1. Cs4Ag2AsP [Amm2]: mTASK hole mass (harmonic mean over directions) 1.621 m_e
2. CAl₄Cl₆O [R3m]: HSE06+D3 (remark: doubtful) hole mass (harmonic mean over directions) 1.310 m_e
3. ScGe₃O₆H₃ [R3m]: PBEsol hole mass (harmonic mean over directions) 3.534 m_e
4. Cd3Be2Se4Te [R3m]: r2SCAN+rVV10 hole mass (harmonic mean over directions) 0.352 m_e
5. CaSr₂Se₃ [Cmcm], shear strain of +3.38% between the [001] and [010] directions: PBEsol hole mass (harmonic mean over directions) 0.333 m_e, energy relative to the unstrained cell 2.474 meV/atom, shear stress 0.818 GPa
6. ordered ZnSe₀.₁₂₅Te₀.₈₇₅ [Pmm2]: LDA hole mass (harmonic mean over directions) 0.178 m_e
7. ordered HfS₀.₅Se₁.₅ [P3m1]: r²SCAN hole mass (harmonic mean over directions) 0.281 m_e
8. ordered MgSn₀.₇₅Ge₀.₂₅As₂ [P1]: PBEsol hole mass (harmonic mean over directions) 0.172 m_e
9. silver thiogallate [R3̄m], shear strain of +1.5% between the [112̄0] and [11̄00] directions: r2SCAN+rVV10 (remark: doubtful) hole mass (harmonic mean over directions) 0.565 m_e
10. Ge₂SnCl₇F [Cm]: rev-vdW-DF2 (remark: doubtful) hole mass (harmonic mean over directions) 1.155 m_e
11. FeLiBr₂I₂ [C2], (001) in-plane biaxial strain of +1.5%, no out-of-plane cell relaxation: PBEsol (remark: doubtful) hole mass (harmonic mean over directions) 1.655 m_e
12. delafossite silver indium oxide [R3̄m], ε_biax = -1% in the (112̄0) plane: GAM (remark: doubtful) hole mass (harmonic mean over directions) 1.717 m_e
13. SnCdRb₂Te₄ [I4̄2m]: PBEsol hole mass (harmonic mean over directions) 0.697 m_e, shear modulus (Hill average) 9.51 GPa, Young's modulus (Hill average) 24.21 GPa, elastic constant C11 30.34 GPa, elastic constant C12 11.12 GPa
14. CdCs₄As₂ [R3̄m]: LDA hole mass (harmonic mean over directions) 0.952 m_e
15. V₂SnO₆ [C2/c]: r²SCAN hole mass (harmonic mean over directions) 0.367 m_e, median energy of the optical transitions 2.196 eV
16. BaTiO3 [Amm2], +1.8% shear strain between [001] and [010]: TASK (remark: doubtful) hole mass (harmonic mean over directions) 1.319 m_e